Calculated properties

With HSE, we obtain for Sr2MgH6 in P-3m1 a calculated direct gap E$_g$^dir of 4.16 eV and a calculated band gap in the presence of spin-orbit coupling of 3.72 eV.
Experimentally, Ga2SnGeSe6 (orthorhombic) has a band gap of 1.98 eV. With G0W0 with spin-orbit coupling, we obtain for Ga2SnGeSe6 in Fdd2 a calculated band-gap energy of 1.64 eV.
Calculations on Ni$_6$Ge$_2$B in #189 with r²SCAN yield a crystallographic density D$_x$ of 8.82 g/cm³, a decomposition energy (negative if stable) of -5 meV atom⁻¹, a cohesive energy per atom of 4.93 eV per atom and a DOS at E$_F$ of 0.48 per eV per atom.
With r²SCAN, we obtain for Y4Co3Cu in Pmm2 (remark: the magnetic order is undecided) a maximum atomic magnetic moment μ$_{max}$ of 1.52 μB, a μ$_{0M}$ of 0.00 T and a magnitude of the spin polarisation P at the Fermi energy of 0.00 %.
With r²SCAN, we obtain for the barium thorium antimonide BaThSb$_2$ in #141 a modulus of rigidity of 28 GPa and an elastic modulus (E) of 70 GPa.
Calculations on the (210) surface of MoNiSi in Pnma (no spin) with r²SCAN yield a surface energy σ of 2.35 J m⁻².
Calculations on the Ta-Nb-Re compound Ta$_4$NbRe$_3$ in #47 with the RPA on formation and cohesion (on r²SCAN's orbitals) yield a formation energy E$_f$ at the RPA level of -0.37 eV per atom and a RPA cohesive energy of 8.23 eV per atom.
With r²SCAN with independent particles and HSE06's gap, we obtain for Ba$_5$(BO$_3$)$_3$Br in #20 (gap: HSE06, wavelength: 589, thickness: 500) a spread in the absorption edge across light polarizations of 0.04 eV, a linear absorption coefficient at a wavelength of 589 nm of 0.00 per μm, a theoretical maximum solar cell efficiency for a film 500 nm thick of 0.0 %, an independent-particle electronic dielectric constant of 3.08 and an Abbe no. of 50.9.
Calculations on ordered Sr$_{0.5}$Ca$_{0.5}$H$_2$ in #62 with r²SCAN yield a modulus of rigidity of 32 GPa and an elastic modulus (E) of 77 GPa.
With r²SCAN, we obtain for the Nb-Mo compound NbMo in #221 a volume of 16.7 A^3/atom.
As measured, Sb2Te3 (R-3m) has a density of 6.5 g/cm³ (rhombohedral). Calculations on rhombohedral antimony telluride with r²SCAN+D4 yield a crystallographic density D$_x$ of 6.28 g/cm³ and a decomposition energy (negative if stable) of -36 meV atom⁻¹.
Calculations on Heusler Cu2TiIn in Fm-3m with r²SCAN yield a modulus of rigidity of 53 GPa and an elastic modulus (E) of 141 GPa.
Calculations on ordered Ge$_{0.5}$Si$_{0.5}$S$_2$ in #82 with r²SCAN yield a crystallographic density D$_x$ of 2.72 g/cm³, a decomposition energy (negative if stable) of 9 meV atom⁻¹ and a cohesive energy per atom of 3.97 eV per atom.
With AFQMC on cohesion (with the RPA's size correction), we obtain for RuSi$_4$P$_4$ in #1 a cohesive energy from auxiliary-field quantum Monte Carlo of 4.839 eV per atom and a relative correlation contribution to the cohesive energy of 54 %.
With rev-vdW-DF2, we obtain for CH$_2$ClF (chlorofluoromethane) in #4 a crystallographic density D$_x$ of 1.70 g/cm³ and a decomposition energy (negative if stable) of 226 meV atom⁻¹.
With r²SCAN, we obtain for the (201) facet of LiMgN (lithium magnesium nitride) in #62 a surface energy σ of 1.02 J m⁻².
Calculations on the Ni-Al compound Ni$_5$Al$_3$ in #65 with r²SCAN yield a calculated band-gap energy of 0.00 eV.
With r²SCAN+D4, we obtain for the (010) facet of C$_4$S$_2$F$_{12}$ in #14 a surface energy σ of 0.09 J m⁻².
With r²SCAN+rVV10, we obtain for Rb$_2$Ge$_2$Se$_5$ in #15 a volume of 32.1 A^3/atom.
Calculations on NaNiSn in Pnma with r²SCAN yield a net spin moment of 0.00 μB per atom.
Calculations on the (001) facet of Ta-Mn-Ru compound Ta$_5$Mn$_4$Ru in #123 (no spin) with r²SCAN yield a surface energy σ of 2.77 J m⁻².
Experiment gives the (110) surface of InP (F-43m) a surface energy of 0.86 J/m² ((110) face, fracture surface energy). With r²SCAN+rVV10, we obtain for the (110) facet of zinc blende indium phosphide in #216 a surface energy σ of 0.85 J m⁻².
Calculations on ordered Cd$_{0.75}$Zn$_{0.25}$Se in #215 with the RPA on formation and cohesion (on r²SCAN's orbitals) yield a RPA cohesive energy of 2.47 eV per atom and a formation energy E$_f$ at the RPA level of -0.77 eV per atom.
With r²SCAN, we obtain for Zn2Ge2As3P in C2 a crystallographic density D$_x$ of 5.06 g/cm³, a decomposition energy (negative if stable) of 3 meV atom⁻¹ and a cohesive energy per atom of 3.08 eV per atom.
With r²SCAN, we obtain for the (11$\bar{1}$) facet of ruthenium oxide Ru$_2$O$_5$ in #15 a work function of 6.64 eV.
Calculations on MgGeAsP in I212121 (light: 520, lifetime: 1, gap: G0W0, bands: semilocal) with AMSET (on r²SCAN's bands) yield an electron mobility μ$_n$ in the solar cell of 282.4 cm²/(V s) and a μ$_h$ in the photovoltaic cell of 299.5 cm²/(V s).
With UppASD on a fit to orders in HSE06, we obtain for thallium iron oxide (TlFeO₃) in Pnma an antiferromagnetic ordering temperature T_N taken for the spin dynamics of 593 K, a frequency at the top of the magnon spectrum at room temperature of 13.2 THz and a spectral width of the highest-frequency magnon peak at room temperature of 1.4 THz.
Calculations on NiAs-type NbS in P63/mmc with r²SCAN yield a modulus of rigidity of 104 GPa and an elastic modulus (E) of 263 GPa.
With r²SCAN+rVV10, we obtain for the (001) facet of Pb$_2$TiO(SeO$_3$)$_2$ClF in #4 a surface energy σ of 0.43 J m⁻².
With r²SCAN, we obtain for Sc2NbNi9 in P4/mmm a volume of 12.2 A^3/atom.
With r²SCAN, we obtain for the (10$\bar{1}$2) facet of potassium iridium selenide KIrSe$_2$ in #164 a surface energy σ of 0.58 J m⁻².
With r²SCAN, we obtain for the Mn-Pd-Bi compound MnPd$_6$Bi in #123 a modulus of rigidity of 45 GPa and an elastic modulus (E) of 124 GPa.